Computed values

1. TiSi3TaC5 (space group P3m1), N replacing C (site 2 of 5), 1 in 20: r2SCAN meta-GGA mean density of states in a window of roughly ±0.4 eV centred on EF 0.169 states/eV per atom
2. alpha-iron disilicide, Ru replacing Fe, 1 in 8: DFT-LDA mean density of states in a window of roughly ±0.4 eV centred on EF 0.397 states/eV per atom
3. Nb4AlC2As (space group P-6m2), neutral As-on-Nb antisite defect (site 2 of 2), 32-atom cell: rev-vdW-DF2 mean density of states in a window of roughly ±0.4 eV centred on EF 0.400 states/eV per atom
4. 4Hb-tantalum diselenide (space group P63/mmc), In replacing Ta (site 1 of 2), 1 in 16: r2SCAN meta-GGA (remark: doubtful: the cells may differ in a second way, such as a distortion that only some of them made, so their differences needn't come from the stated change) mean density of states in a window of roughly ±0.4 eV centred on EF 0.470 states/eV per atom
5. Ca4MgAg (space group P4/mmm), neutral interstitial Ca, 24-atom cell: r2SCAN+SOC mean density of states in a window of roughly ±0.4 eV centred on EF 0.806 states/eV per atom
6. Ti3Co2Li3 (space group P-62m): DFT (PBEsol) mean density of states in a window of roughly ±0.4 eV centred on EF 0.801 states/eV per atom
7. Zr3AlC2 MAX phase, Si replacing C, 1 in 16: rev-vdW-DF2 mean density of states in a window of roughly ±0.4 eV centred on EF 0.320 states/eV per atom
8. Zr2FeAl3 (space group R-3m), Sc substituting for Zr, 1 in 8: DFT (PBEsol) mean density of states in a window of roughly ±0.4 eV centred on EF 0.941 states/eV per atom, spin polarization near the Fermi level -9.64 %, net μ_spin per cell 5.904 μB, highest spin moment of any atom 1.766 μB